Calculations on BeS(110) with a Co2Si(100) overlayer with r2SCAN+rVV10 yield a shortest distance across of 2.09 Å and an interface dipole of -0.902 eV.
With r2SCAN+rVV10, we obtain for cubic C(111) with a Co2MnSi(111) overlayer a shortest distance across of 1.86 Å.
With r2SCAN+rVV10, we obtain for Na2Te(110) with a Fe(110) overlayer a shortest distance across of 2.77 Å and an interface dipole of 1.98 eV.
Calculations on P-3m1 TiTe2(0001) on Fm-3m BaS(100) with r2SCAN+rVV10 yield a shortest distance across of 3.72 Å and an interface dipole of 0.773 eV.
With r2SCAN+rVV10, we obtain for CdF2(110) with an InTe(111) overlayer, fit 3 a shortest distance across of 2.35 Å and an interface dipole of -0.0479 eV.
With r2SCAN+rVV10, we obtain for Fm-3m Cu(110) on P-1 In4Sn3O12(001) a shortest distance across of 1.93 Å and an interface dipole of -0.900 eV.
With r2SCAN+rVV10, we obtain for MgS(100) with an Au(100) overlayer a shortest distance across of 2.73 Å and an interface dipole of 0.998 eV.
Calculations on P63/mmc Hf(0001) on Fd-3m C(111), fit 3 with r2SCAN+rVV10 yield a shortest distance across of 2.21 Å.
With r2SCAN+rVV10, we obtain for CaMoO4(112) with an Au(111) overlayer a shortest distance across of 2.31 Å and an interface dipole of 0.323 eV.
With r2SCAN+rVV10, we obtain for hexagonal GaN(11-20) with a CoAl(110) overlayer a shortest distance across of 2.05 Å and an interface dipole of 0.598 eV.
Calculations on P63/mmc Ru(10-11) on I41/amd ZrSiO4(110) with r2SCAN+rVV10 yield a shortest distance across of 2.04 Å and an interface dipole of 0.0870 eV.
With r2SCAN+rVV10, we obtain for P63/mmc ZrNi3(0001) on P-3m1 La2O3(0001) a shortest distance across of 2.00 Å and an interface dipole of 1.92 eV.
With r2SCAN+rVV10, we obtain for cubic CsPbBr3(100) with a Pt(100) overlayer a shortest distance across of 2.48 Å and an interface dipole of 1.06 eV.
Calculations on AlN(10-10) with a Ti2AlN(0001) overlayer with r2SCAN+rVV10 yield a shortest distance across of 2.02 Å and an interface dipole of 1.08 eV.
With r2SCAN+rVV10, we obtain for BaS(100) with a HfSiS(001) overlayer a shortest distance across of 3.30 Å and an interface dipole of 0.572 eV.
Calculations on YPO4(110) with a bcc W(110) overlayer with r2SCAN+rVV10 yield a shortest distance across of 2.14 Å and an interface dipole of 1.04 eV.